Calculated properties

HSE06 run on orthorhombic Sb2Se3, Ca dopant on a Sb site, Wyckoff position 4c, coordinated by 6 Se at an average distance of 2.95 Å (remark: not checked against measurements) finished: trap level E_t − E_v (1+/1-) = 0.39 eV, trap depth E_c − E_t (1+/1-) = 1.05 eV
G₀W₀@r²SCAN + r²SCAN relaxation energies run on ferroelectric LiNbO3, Ag dopant on a Li site (remark: less sure for a partly filled d or f shell; a charge may not be stable; the host's gap is unsure; not converged with the cell's size; not checked against measurements) finished: trap level E_t − E_v (4+/3+) = 1.06 eV, trap level E_t − E_v (1+/0) = 1.87 eV
r2SCAN run on monoclinic HfO2 (#14), Al–Cu complex (Al_Hf–Cu_i), minimum-energy configuration at every charge state (remark: not checked against measurements) finished: trap level E_t − E_v (2+/1+) = 0.60 eV, linear pressure coefficient of ε(+2/+1) − E_VBM = -3 meV/GPa, pressure coefficient of the energy separation from the (+2/+1) level up to the CBM = 8 meV/GPa
r2SCAN run on beta-Ga2O3 (C2/m), Be on Ga's site next to Zn on Ga's site, in its lowest form at each charge (remark: the pair may not be bound; its two charges lie on unlike sites or axes; not checked against measurements) finished: trap level E_t − E_v (1-/2-) = 1.00 eV, linear pressure coefficient of ε(-1/-2) − E_VBM = 9 meV/GPa, pressure coefficient of the energy separation from the (-1/-2) level up to the CBM = 36 meV/GPa
DD-PBE0 on r²SCAN geometries run on added Ru atom in a-Ge2As3Se5, average of the lowest-energy sites of the cells (remark: not checked against measurements; a learned potential made the glass; the guest binds to a flaw of the glass in some cells; charge or spin leaves the guest in some cells; a charge between them is left out, as it didn't stay on the guest; inside a band) finished: trap level E_t − E_v (4+/2+) = -0.22 eV
G₀W₀@r²SCAN + r²SCAN relaxation energies run on GaAl3P4 (P-43m), C on Ga's site, an ordered alloy (remark: a charge may not be stable; not converged with the cell's size; not checked against measurements) finished: trap level E_t − E_v (1+/0) = 1.87 eV, trap level E_t − E_v (0/1-) = 1.90 eV
DD-r²SCAN run on bixbyite In2O3 (#206), N interstitial, total magnetic moment 2 μB for q = +1 and 1 μB for q = 0 finished: trap level E_t − E_v (1+/0) = 2.75 eV, trap depth E_c − E_t (1+/0) = 0.77 eV
r²SCAN+rVV10 with HSE06 band edges run on Al4Sb3As (#215), I dopant on an As site, ordered alloy (remark: spin-orbit coupling matters here, and is left out; a charge may not be stable) finished: trap level E_t − E_v (2+/1+) = 1.16 eV, trap depth E_c − E_t (2+/1+) = 0.26 eV, trap level E_t − E_v (1+/0) = 1.32 eV, trap depth E_c − E_t (1+/0) = 0.11 eV
DD-PBE0 on r²SCAN geometries run on interstitial iridium impurity in amorphous hydrogenated silicon-rich nitride (SiN:H, 13% H), average of the lowest-energy sites of the cells (remark: not checked against measurements; the glass is a bond-switching model; a charge between them is left out, as it didn't stay on the guest) finished: trap level E_t − E_v (3+/1+) = 0.61 eV
r²SCAN+rVV10 on r²SCAN geometries run on added Mo atom in a-GeS2, average of the lowest-energy sites of the cells (remark: not checked against measurements; a learned potential made the glass; the guest binds to a flaw of the glass in some cells) finished: trap level E_t − E_v (1+/0) = 0.36 eV
r²SCAN with HSE06 band edges run on α-BeO, Ar interstitial (remark: the carriers may be the host's own; a lower state may be missing; the host's gap may be too narrow) finished: trap level E_t − E_v (0/2-) = 8.09 eV, trap depth E_c − E_t (0/2-) = 1.47 eV
dielectric-dependent range-separated hybrid r²SCAN run on Si on S's site in free-standing monolayer GaS (remark: the defect holds the carrier little better than the perfect sheet does; such values missed their lab check) finished: trap level E_t − E_v (2+/1+) = 0.10 eV, trap depth E_c − E_t (2+/1+) = 4.20 eV, absolute (+2/+1) transition level (vacuum level = 0) = -7.24 eV
r²SCAN with HSE06 band edges run on alpha-CaF2, Pb dopant on a Ca site (remark: spin-orbit coupling matters here, and is left out; an unsure finite-size correction; the host's gap may be too narrow) finished: trap level E_t − E_v (2-/3-) = 8.66 eV, trap depth E_c − E_t (2-/3-) = 0.79 eV
DD-RSH-CAM run on cubic CdTe, Pd dopant on a Cd site (remark: spin-orbit coupling matters here, and is left out; less sure for a partly filled d or f shell) finished: trap level E_t − E_v (1+/0) = 0.20 eV, trap depth E_c − E_t (1+/0) = 1.76 eV, trap level E_t − E_v (0/1-) = 0.84 eV, trap depth E_c − E_t (0/1-) = 1.12 eV
r2SCAN run on InGaZnO4 (#10), Al–Li complex (Al_Ga–Li_Zn), ordered cation arrangement, net magnetization 1 μB (q = 0), 0 μB (q = -1) (remark: the pair isn't bound at some charges; depends on the cell's size; this method missed its lab check) finished: trap level E_t − E_v (0/1-) = 0.09 eV, trap depth E_c − E_t (0/1-) = 1.70 eV
HISS run on 4H-SiC (#186), Ge–Mg complex (Ge_Si–Mg_Si), Si(h) and Si(k) sites, total magnetization 2 μ_B (q = 0) and 1 μ_B (q = -1) (remark: the pair isn't bound at some charges; this method missed its lab check) finished: trap level E_t − E_v (0/1-) = 0.90 eV, trap depth E_c − E_t (0/1-) = 2.78 eV
HSE06 run on sinoite (Si2N2O), Sc dopant on a Si site, total magnetic moment 2 μB for q = +1 and 1 μB for q = 0 finished: trap level E_t − E_v (1+/0) = 0.08 eV, trap depth E_c − E_t (1+/0) = 6.52 eV
DD-RSH-CAM run on ScAl7N8 (Cm), Mn on Al's site, an ordered alloy, on the 2a site with 4 N neighbours at a mean 1.91 Å (remark: less sure for a partly filled d or f shell; this method missed its lab check) finished: trap level E_t − E_v (2+/1+) = 0.52 eV, trap depth E_c − E_t (2+/1+) = 5.48 eV, trap level E_t − E_v (1+/0) = 1.43 eV, trap depth E_c − E_t (1+/0) = 4.57 eV, trap level E_t − E_v (0/1-) = 2.11 eV, trap depth E_c − E_t (0/1-) = 3.89 eV
r2SCAN run on hexagonal GaN, Sc–vacancy complex (Sc_Ga–Va_Ga), minimum-energy configuration at every charge state (remark: the spin is unsure; not checked against measurements) finished: trap level E_t − E_v (0/1-) = 0.87 eV, linear pressure coefficient of ε(0/-1) − E_VBM = -4 meV/GPa, pressure coefficient of the energy separation from the (0/-1) level up to the CBM = 39 meV/GPa
DD-RSH-CAM run on Si2CN4 (#41), Er dopant on a Si site (remark: this method missed its lab check; 4f levels left out) finished: trap level E_t − E_v (0/1-) = 1.69 eV, trap depth E_c − E_t (0/1-) = 5.77 eV
G₀W₀@r²SCAN + r²SCAN relaxation energies run on cubic BAs (#216), Pt interstitial (remark: a lower state may be missing; spin-orbit coupling matters here, and is left out; less sure for a partly filled d or f shell; a charge may not be stable; not converged with the cell's size; not checked against measurements) finished: trap level E_t − E_v (2+/1+) = 0.00 eV
r2SCAN run on α-Al2O3 (#167), N dopant on an O site, total magnetic moment 0 μB for q = +3 and 1 μB for q = +2 (remark: it has rearranged away from the named sites; one charge would lose its carrier to a band; this method missed its lab check) finished: trap level E_t − E_v (3+/2+) = -0.06 eV, trap depth E_c − E_t (3+/2+) = 7.21 eV
DD-RSH-CAM run on GaAl7N8 (#8), Pd dopant on a Ga site, ordered alloy (remark: less sure for a partly filled d or f shell) finished: trap level E_t − E_v (1-/2-) = 4.12 eV, trap depth E_c − E_t (1-/2-) = 1.87 eV, trap level E_t − E_v (2-/3-) = 5.15 eV, trap depth E_c − E_t (2-/3-) = 0.84 eV
r2SCAN run on wurtzite AlN (#186), As dopant on an Al site, total magnetic moment 1 μB for q = +1 and 0 μB for q = 0 (remark: one charge is never the lowest (negative U); this method missed its lab check) finished: trap level E_t − E_v (1+/0) = 2.43 eV, trap depth E_c − E_t (1+/0) = 2.47 eV
rev-vdW-DF2 run on single N adatom on a freestanding 1T-SnSe2 monolayer (remark: depends on the cell's size; the same atoms are lower as another defect; such values missed their lab check) finished: trap level E_t − E_v (0/1-) = 0.72 eV, trap depth E_c − E_t (0/1-) = -0.01 eV, absolute (0/-1) transition level (vacuum level = 0) = -5.45 eV
r²SCAN with HSE06 band edges run on alpha-AlF3 (R-3c), Bi on Al's site (remark: spin-orbit coupling matters here, and is left out; an unsure finite-size correction; a charge may not be stable; the host's gap may be too narrow) finished: trap level E_t − E_v (1-/2-) = 9.41 eV, trap depth E_c − E_t (1-/2-) = 1.11 eV
PBEsol on r²SCAN geometries run on added Co atom in a-MgSiO3, average of the lowest-energy sites of the cells (remark: not checked against measurements; a learned potential made the glass) finished: trap level E_t − E_v (3+/2+) = 0.11 eV, trap level E_t − E_v (2+/1+) = 1.58 eV, trap level E_t − E_v (1+/1-) = 2.96 eV
r²SCAN+rVV10 on r²SCAN geometries run on an extra Ti atom in hydrogenated amorphous silicon carbonitride (SiCN:H) with 39% H, mean over cells' lowest sites (remark: not checked against measurements; the glass is a bond-switching model) finished: trap level E_t − E_v (2+/1+) = 0.49 eV, trap level E_t − E_v (1+/0) = 1.94 eV
HSE06 run on beta-Si3N4 (#176), Ge–H complex (Ge_Si–H_i), total magnetic moment 1 μB for q = 0 and 0 μB for q = -1 (remark: it has rearranged away from the named sites; one charge is never the lowest (negative U)) finished: trap level E_t − E_v (0/1-) = 2.34 eV, trap depth E_c − E_t (0/1-) = 3.43 eV
HSE06 run on monoclinic ZrO2, N–Nb complex (N_O–Nb_Zr), minimum-energy configuration at every charge state (remark: the pair may not be bound; its two charges lie on unlike sites or axes; not checked against measurements) finished: trap level E_t − E_v (1-/2-) = 4.84 eV, linear pressure coefficient of ε(-1/-2) − E_VBM = 22 meV/GPa, pressure coefficient of the energy separation from the (-1/-2) level up to the CBM = -26 meV/GPa
DD-RSH-CAM run on Al2SbAs (P-4m2), interstitial Cu, an ordered alloy (remark: a lower state may be missing; spin-orbit coupling matters here, and is left out; a less sure level; may be too deep; less sure for a partly filled d or f shell; this method missed its lab check) finished: trap level E_t − E_v (1+/0) = 1.34 eV, trap depth E_c − E_t (1+/0) = 0.09 eV
PBEsol on r²SCAN geometries run on an extra Ru atom in amorphous TeO2, mean over cells' lowest sites (remark: not checked against measurements; a learned potential made the glass) finished: trap level E_t − E_v (4+/3+) = 0.92 eV, trap level E_t − E_v (3+/1+) = 1.10 eV, trap level E_t − E_v (1+/0) = 1.68 eV, trap level E_t − E_v (0/1-) = 1.89 eV